{"formula": "MgZn3O4", "sg": "Amm2", "case": "neutral Mg-on-Zn antisite (site 1 of 2), 32-atom cell", "xc": "r²SCAN", "average outward displacement of the defect's nearest neighbors [Å]": -0.017, "displacement d_max of the most displaced host atom [Å]": 0.018}
{"formula": "AuMn2NiSb2", "sg": "R3m, no. 160", "case": "neutral V_Mn defect (4-fold site), 24-atom simulation cell", "xc": "PBEsol", "average outward displacement of the defect's nearest neighbors [Å]": 0.020, "displacement d_max of the most displaced host atom [Å]": 0.057}